Calculated properties

r2SCAN on r2SCAN+rVV10 geometries run on amorphous In2O3 network, reaction In-O + H2 → In-H + H-O of one molecule with one In-O bond, at one representative 2.23 Å In–O bond, attacked In coordinated by 6 O, leaving O by 4 In at 101°, 103° and 114° to that bond (remark: not checked against measurements; a learned potential made the glass; other bonds change too; the search is unsure in glasses with a metal) finished: reactant complex energy with respect to the isolated molecule and the empty glass = 1.32 eV
r2SCAN run on wurtzite gallium mononitride, nearest-neighbor Li(Ga)–Sc(Ga) pair, charge -2, Cs symmetry, local vibrational mode: the highest of 9, mostly of atoms other than the defect's Li (remark: may lie within the host's longitudinal optical band) finished: harmonic frequency = 761 cm^-1
r2SCAN+rVV10 run on TiN(111), with a full layer of NH in the places of the next N, band of the bend of NH bonded to three Ti (mixed with the symmetric Ti-N stretch of NH bonded to three Ti; Ti-N stretch of NH bonded to three Ti; the 2nd highest in wavenumber of 3 such; 10 modes per cell), 0.9 nm² cell (remark: such values missed their lab check in r2SCAN+rVV10; an idealized termination; less sure, as it couples to atoms that were held) finished: mean harmonic wavenumber weighted by IR intensity = 638 cm^-1, harmonic frequency with H replaced by D = 556 cm^-1
r2SCAN+rVV10 run on Ir(001)/P4mm-PbTiO3(001)/Ir(001) junction in short circuit, 16 cation planes thick, ending in TiO2 below and PbO above, fcc Ir strained to fit the film, abrupt single-domain model, at the bottom electrode (remark: this method missed its lab check; carriers spilled into the film in r2SCAN+rVV10, so barriers and fields reflect a pinned band edge, not the interface; includes any change in the interface's bonding) finished: Φn(P away from electrode) − Φn(P toward electrode) = 1.22 eV, effective screening length of the metal–ferroelectric interface = 0.066 angstrom
r2SCAN+rVV10 run on Ge(100)-(2×1), with one OH and one H on each dimer, and every OH on the same side of the row, etch step (*Ge)2(*GeH)Ge(OH) + HF(g) → (*Ge)(*GeH)GeF(OH) + *GeH (HF breaking the Ge-Ge back bond), at the Ge that starts bonded to O at 1.80, Ge at 2.44, Ge at 2.45 and Ge at 2.52 Å, whose 2.44 Å bond breaks, 1.28 nm² cell (remark: not checked against measurements) finished: reactant adsorption energy (negative if bound) = -0.83 eV, ΔE (separated reactants → product) = -0.13 eV
rev-vdW-DF2 run on Ru(0001), with a quarter layer of O in hcp hollows (2×2), band of the skeletal bend at C bonded to three C, Pt and Ru (mixed with the C-C stretch of CH2 bonded to C and Ru; rock of CH2 bonded to C and Ru; the highest in wavenumber of 4 such; one mode per cell) at the reacting site after the step Pt(MeCp)Me3 → C9H15Pt* + H* (Pt(MeCp)Me3 dissociates at a C-H bond of the ring's methyl), 1.0 nm² cell (remark: such values missed their lab check in r2SCAN+rVV10; the product may have lower forms) finished: harmonic vibrational frequency = 623 cm^-1
HSE06 ΔSCF on r2SCAN+rVV10 geometries run on hydroxylated (-111) surface of monoclinic ZrO2 with 4.5 bridging OH groups per nm², C atom (bonded to 3 H and C; one of 3 alike) of intact adsorbed dicobalt hexacarbonyl tert-butylacetylene, adsorbed at a surface density of 0.75 × 10¹⁴ per cm² (remark: not checked against measurements; at best metastable, as a reacted form is lower; less sure, as electrons probably drifted into a level that the hole pulls down) finished: core-level C 1s binding-energy shift (relative to C bonded to 3 H and C in gaseous CCTBA) = -0.74 eV
harmonic transition-state theory on r2SCAN+rVV10//rev-vdW-DF2 run on reaction Si2H6* + Cl* → SiH3SiH2* + HCl* on Ni-terminated δ-Ni2Si(100) (axes b < a < c) precovered with 5.7 Cl per nm², supercell area of 1.05 nm² (remark: the same calculation in rev-vdW-DF2 missed its lab check on clean surfaces' barriers; an adsorbed state may be short-lived; the layer rearranges into a higher form than its reference, and a lower one may exist; an adsorbate has partly split) finished: 300 °C reverse rate constant per site at unit coverages, log10(k/s⁻¹) = -1.8
HSE06 run on 4H-carborundum (space group No. 186), nearest-neighbor B(C)–Be(Si) pair, 4H polytype, charge 0, spin 1/2, on the hexagonal site of Si and the quasi-cubic site of C, about Cs symmetry, nucleus: Be with 3 C at 1.77 to 1.82 Å, part of the defect, 2.44 Å from the atom with the most spin (remark: this charge is never the stable one; probably depends on the cell's size) finished: atomic p spin population ρp (PAW sphere) = 0.013 electrons
r2SCAN molecular dynamics run on a-SiO2 with an areal Si-CH3 density of 4.1 per nm², one impact of a neutral 25 eV H atom, normal incidence, trajectory passing 0.98 Å from a H atom 1.2 Å above the top and 1.54 Å from a H atom 1.4 Å above the top, slab at 0 K, depth measured down from the host's highest atom, negative above it (remark: one trajectory, not a mean; a learned potential made the glass) finished: kinetic energy of the projectile at t = 5.7 fs = 23.51 eV, kinetic energy of the projectile at t = 6.6 fs = 23.89 eV, kinetic energy of the projectile at t = 11.2 fs = 24.51 eV, kinetic energy of the projectile at t = 15.9 fs = 21.08 eV, kinetic energy of the projectile at t = 17.5 fs = 13.88 eV, kinetic energy of the projectile at t = 19.3 fs = 18.97 eV
optB88-vdW//rev-vdW-DF2 run on the reaction SiCl4* → SiCl3* + Cl* on Si-terminated NbSi2(10-12) precovered with 16.3 F per nm², 1.53 nm² cell (remark: the same calculation in rev-vdW-DF2 missed its lab check on clean surfaces' barriers; the layer has a lower arrangement that the search missed; the barrier may be too high, as the path starts above the reactants' lowest state; the surface itself rearranges; counts from the reactant's rearranged layer; the top may be too high, as its layer is in a higher form than the reactant's; may include a further rebuilding of the surface) finished: ETS relative to the gas-phase reactant = 2.79 eV, TS energy shift, covered minus clean surface, gas-referenced = 2.81 eV
r2SCAN run on amorphous oxide with a metal composition of In:Ga:Zn = 3:1:2, In atom (with a share of the trapped electrons; neighbours O at 2.12, 2.14, 2.30 and 2.37 Å; nearest metal In at 2.87 Å; 1.69 Å from the defect) at an O vacancy with one H 4.0 Å away (charge -1; as H on metal; the missing O was bonded to 2 In and 2 Zn; the metals nearest to the vacant site are In at 1.3 Å, In at 1.7 Å, In at 2.8 Å, Zn at 3.8 Å and Ga at 3.8 Å) (remark: a learned potential made the glass; metals trap two of the electrons, and in HSE06 such forms are almost never as stable as charge +1) finished: sphere-projected s population difference for the same atom (defective minus defect-free) = 0.07